DFT results

| crystal | symmetry | case | method | remark | result |
|---|---|---|---|---|---|
| Heusler TiRu2Al | Fm-3m | neutral Ti-on-Ru antisite, 32-atom cell | DFT (r2SCAN) | - | mean radial displacement of the defect's first coordination shell (positive outward) 0.091 Å; maximum atomic displacement in the host lattice 0.095 Å |
| NbZr<sub>2</sub>VO<sub>8</sub> | No. 82 | - | MACE-MPA-0 (machine-learned potential) | - | frequency of the highest optical mode at Γ in the computed cell 753.7 cm⁻¹ |
| Sn<sub>2</sub>ZnNa<sub>6</sub> | No. 12 | (010) face, 11.0 Å thick film | PBE+D3(BJ) | doubtful: it includes the strain energy of another functional's geometry | surface energy 0.49 J/m^2 |
| Al2PAs | P-4m2 | neutral Al-on-As antisite, 32-atom cell, from the pure elements | DFT (PBEsol) | - | formation energy E<sub>f</sub> 3.89 eV |